Compound; Space group; Theory; Reflectance (λ = 450 nm) [%]; Reflectance (λ = 550 nm) [%]; Reflectance (λ = 633 nm) [%]; Reflectance (λ = 650 nm) [%]
CaLaPd2Pt6B2; P6/mmm; r2SCAN; 51; 55; 58; 58